Compound; System; Functional; Remark; Result
the aqueous cleavage of the Ge-Ge bond of Ge(OH)2-Ge on an edge of a ten-atom cage cut from germanium and capped with H, as on a (100) face (a cluster model of germanium) by HF2⁻; 3 further explicit waters, etchant at 1 mol/L, an alternative to the lowest path found, direct path with no adduct; r2SCAN-D4/SMD//B3LYP-D4; "this method missed its lab check; ωB97M-V's barriers for Ge and SiGe are far above those from measured etch rates"; free energy of activation ΔG_act (25 °C, max. rise from reactants or any prior minimum) 100.2 kJ mol⁻¹
the aqueous oxidation of the Si-Ge bond of SiH3-GeH3 (a cluster model of SiGe) by peracetic acid with HF; 3 further explicit waters, etchant at 1 mol/L, its parts already together, one-step oxidation; PBE0-D3(BJ)/SMD//B3LYP-D4; "this method missed its lab check; ωB97M-V's barriers for Ge and SiGe are far above those from measured etch rates"; "free energy of activation ΔG_act (25 °C, max. rise from reactants or any prior minimum) 103.6 kJ mol⁻¹; base-10 logarithm of the per-bond Eyring rate in s⁻¹ at 25 °C and a pre-associated etchant concentration of 1 mol L⁻¹ -5.4"
Si-N bond breaking by F⁻(aq) in SiCN modeled as a SiF3-N(CH3)SiH3 cluster; associative attack at 1 molar etchant, with 3 more water molecules included explicitly; ωB97M-V/SMD//B3LYP-D4; "this method missed its lab check; ωB97M-V's Si-N barriers are far below those from measured etch rates"; "free energy of activation ΔG_act (25 °C, max. rise from reactants or any prior minimum) 36.4 kJ mol⁻¹; common logarithm of the transition-state theory (TST) rate per bond per second in 1 molar etchant at 25 °C 6.4"
aqueous hydrolysis of [GeF4-F]⁻ at its Ge–F bond with the help of HF; associative attack at 1 molar etchant, with 3 more water molecules included explicitly; PBE0-D3(BJ)/SMD//B3LYP-D4; this method missed its lab check; "activation free energy at 25 °C (largest rise from the reactants or any earlier minimum, on or off the pathway) 67.0 kJ mol⁻¹; common logarithm of the transition-state theory (TST) rate per bond per second in 1 molar etchant at 25 °C 1.1"
wet-etch step in which aqueous HF breaks the Sn-O bond of Sn(OH)3-OZn(OH)(H2O)2 (cluster model of an IGZO- or ITO-type oxide of In, Ga, Zn or Sn); explicit solvation by 3 extra H2O, etchant conc. 1 M, alternate mechanism to the lowest found, via initial addition of the new ligand to the metal; PBE0-D3(BJ)/SMD//B3LYP-D4; "this method missed its lab check; the metal has fewer neighbors than in many solids, so may react far more easily than its film; the metal may hold too few waters; ωB97M-V's barriers on metals are below measured ones; forms with a further bridge, which can be much lower, were left out"; free energy of activation ΔG_act (25 °C, max. rise from reactants or any prior minimum) 50.1 kJ mol⁻¹
HF2⁻-induced splitting of SiF3-NHSi(CH3)3 (SiCN model cluster) at its Si–N bond under aqueous conditions; associative attack at 1 molar etchant, with 3 more water molecules included explicitly; LC-ωPBE-D3(BJ)/SMD//B3LYP-D4; "this method missed its lab check; ωB97M-V's Si-N barriers are far below those from measured etch rates"; "free energy of activation ΔG_act (25 °C, max. rise from reactants or any prior minimum) 38.6 kJ mol⁻¹; common logarithm of the transition-state theory (TST) rate per bond per second in 1 molar etchant at 25 °C 6.0"
Ga-N bond breaking by acid hydrolysis (H3O⁺, aqueous) in the GaF2(H2O)-NHGa(OH)2(H2O) cluster model of GaN; reactants plus 3 explicit H2O, etchant conc. 1 M, hydrolysis route; PBE0-D3(BJ)/SMD//B3LYP-D4; "this method missed its lab check; the metal has fewer neighbors than in many solids, so may react far more easily than its film; the metal may hold too few waters; ωB97M-V's barriers on metals are below measured ones; forms with a further bridge, which can be much lower, were left out"; "free energy of activation ΔG_act (25 °C, max. rise from reactants or any prior minimum) 67.9 kJ mol⁻¹; common logarithm of the transition-state theory (TST) rate per bond per second in 1 molar etchant at 25 °C 0.9"
Si etch reaction in which OH⁻(aq) accompanied by N(CH3)4⁺(aq) cleaves the Si-Si bond of the model cluster SiHF2-SiH3; extra explicit H2O: 3, etchant: 1 mol/L, preassociated, mechanism: associative; ωB97M-V/SMD//B3LYP-D4; this method missed its lab check; "free energy of activation ΔG_act (25 °C, max. rise from reactants or any prior minimum) 51.3 kJ mol⁻¹; base-10 logarithm of the per-bond Eyring rate in s⁻¹ at 25 °C and a pre-associated etchant concentration of 1 mol L⁻¹ 3.8"
cleavage of the Ti–O bond of TiF3–OSi(OH)3, a molecular model of titanium silicate, by H2O2 in aqueous solution with retention of the O–O linkage; explicit solvation by 3 extra H2O, etchant conc. 1 M, alternate mechanism to the lowest found, via initial addition of the new ligand to the metal; PBE0-D3(BJ)/SMD//B3LYP-D4; "this method missed its lab check; the metal has fewer neighbors than in many solids, so may react far more easily than its film; the metal may hold too few waters; ωB97M-V's barriers on metals are below measured ones; forms with a further bridge, which can be much lower, were left out"; free energy of activation ΔG_act (25 °C, max. rise from reactants or any prior minimum) 24.8 kJ mol⁻¹
the aqueous cleavage of the Si-O bond of Si(OH)F2-OSiH3 (a cluster model of SiO2) by water; no further explicit waters, etchant at 1 mol/L, associative path; LC-ωPBE-D3(BJ)/SMD//B3LYP-D4; this method missed its lab check; "free energy of activation ΔG_act (25 °C, max. rise from reactants or any prior minimum) 118.7 kJ mol⁻¹; log₁₀(k_TST/s⁻¹) per bond (pure H₂O, 25 °C) -8.0"
aqueous Si–Si bond cleavage in Si(SiH3)2F-SiH3 (a cluster model of silicon) by H2O with the assistance of NH3; associative attack at 1 molar etchant, with 3 more water molecules included explicitly; ωB97M-V/SMD//B3LYP-D4; this method missed its lab check; "free energy of activation ΔG_act (25 °C, max. rise from reactants or any prior minimum) 45.7 kJ mol⁻¹; common logarithm of the transition-state theory (TST) rate per bond per second in 1 molar etchant at 25 °C 4.8; Eyring log(k2/M⁻¹ s⁻¹) per bond at 25 °C and infinite dilution 4.8"
Si etch reaction in which OH⁻(aq) accompanied by N(CH3)4⁺(aq) cleaves the Si-Si bond of the model cluster SiH(SiH3)(OH)-SiH3; extra explicit H2O: 3, etchant: 1 mol/L, preassociated, mechanism: associative; ωB97M-V/SMD//B3LYP-D4; this method missed its lab check; "free energy of activation ΔG_act (25 °C, max. rise from reactants or any prior minimum) 53.0 kJ mol⁻¹; base-10 logarithm of the per-bond Eyring rate in s⁻¹ at 25 °C and a pre-associated etchant concentration of 1 mol L⁻¹ 3.5"